Simulation summary

r2SCAN+rVV10 run on single Mn adatom at a square-microfacet (A-type) step on the Hf(0001) surface (remark: this method missed its lab check on barriers; the search for paths was incomplete; a saddle lies slightly off the traced path; functionals disagree on its spin; the slab's magnetism may be an artefact) finished: diffusion barrier for hops on the terrace above the step = 0.067 eV, activation energy for adatom hopping along the foot of the step = 0.433 eV, activation energy for hopping down over the step edge, starting at the upper edge = 1.040 eV, Ehrlich–Schwoebel barrier for hopping (step-descent saddle energy minus terrace saddle energy) = 0.950 eV, energy barrier for an adatom at the upper step edge to descend by exchange with a step-edge atom = 1.050 eV, Ehrlich–Schwoebel barrier for exchange (step-descent saddle energy minus terrace saddle energy) = 0.961 eV